Compound & Symmetry & Theory & Result \\
\hline
MgRuGa2 & P21/c & r2SCAN meta-GGA & single-crystal elastic constant C46 -2.4 GPa \\
Zn$_9$Ni$_3$Y & C2/m & r2SCAN meta-GGA & single-crystal elastic constant C44 87.2 GPa; single-crystal elastic constant C55 42.9 GPa; single-crystal elastic constant C66 52.3 GPa; single-crystal elastic constant C15 -2.2 GPa; single-crystal elastic constant C25 -3.1 GPa; single-crystal elastic constant C35 2.1 GPa \\
La$_3$B$_2$N$_5$ & P2$_1$/c & r2SCAN meta-GGA & single-crystal elastic constant C44 64.9 GPa; single-crystal elastic constant C55 66.6 GPa; single-crystal elastic constant C66 72.0 GPa; single-crystal elastic constant C15 -1.4 GPa; single-crystal elastic constant C25 0.3 GPa; single-crystal elastic constant C35 -1.6 GPa \\
LaAu4Zn6 & P-6m2 & r2SCAN meta-GGA & single-crystal elastic constant C11 122 GPa; single-crystal elastic constant C12 96.1 GPa; single-crystal elastic constant C13 90.6 GPa; single-crystal elastic constant C33 148 GPa; single-crystal elastic constant C44 27.1 GPa \\